First-principles data

- tetragonal Ga2SiTe (space group I-42d), (102)-oriented surface: r2SCAN surface energy 0.72 J/m2
- KIr2Sb2 (space group I4/mmm): the Boltzmann equation for a metal (on r2SCAN's electron-phonon coupling, with PBEsol's spin-orbit correction) mean free path of electrons at 300 K in r2SCAN, with any correction for spin-orbit coupling 6.9 nm, phonon-limited resistivity at 300 K in r2SCAN, with any correction for spin-orbit coupling 45.12 μΩ cm, resistivity at 300 K of a square wire 8 nm wide in r2SCAN, with any correction for spin-orbit coupling 61.9 μΩ cm, Drude lifetime of the electrons at 300 K in r2SCAN, with any correction for spin-orbit coupling 11.2 fs, ratio of the highest to the lowest resistivity by direction 3.95, phonon-limited resistivity at 300 K along the best direction 33.89 μΩ cm
- tetragonal SiS2 (space group I-42d): r2SCAN lattice thermal conductivity in its best direction at 300 K by the Boltzmann equation in r2SCAN 16.58 W/(m K)
- ZrTi2Sb (space group P42/mmc): r2SCAN shear modulus 41 GPa, Young's modulus 110 GPa